Simulation summary

At the DFT-r2SCAN level, SrCr<sub>6</sub>S<sub>8</sub> in R-3 shows an E<sub>form</sub> of -1.13 eV atom⁻¹. At the r²SCAN+rVV10 level, dipotassium pentasulfide (K<sub>2</sub>S<sub>5</sub>) in P2<sub>1</sub>2<sub>1</sub>2<sub>1</sub> shows a smallest sulfur–sulfur separation d<sub>min</sub> of 2.05 angstrom and a closest K–S contact distance of 3.16 angstrom.